Calculated properties

When monoclinic GaAlCu4S6 [Cm] (biaxially strained by +2.4% in the (001) plane) is calculated with PET-OMAD-S (machine-learned potential), the average volume per atom is 18 Å³/atom.

We ran PBEsol on monoclinic HgSn2Pb2Te5 [Cm] (remark: without LO-TO splitting) and found that its highest optical phonon frequency at Γ is 150 1/cm.